Computed values

a Si dangling bond (backed by one Ge, one O and one Si) near the interface of HfO2/SiO2 on Si0.5Ge0.5(001) strained to Si, 0.7 Å into the Si0.5Ge0.5 from interface 1, the upper (001) face of Si0.5Ge0.5 against SiO2, total charge 0, reaction: among the atoms of Si• + H2S, a step that breaks Ge-Si, Hf-S and S-H and forms Si-H and Si-S / HISS (remark: one path at one site in one model; not checked against measurements) / initial-state energy on the reaction path, measured from the bare neutral dangling bond and isolated H₂S: -0.84 eV / formation energy of the final state from the neutral dangling bond and gas-phase H₂S: -0.64 eV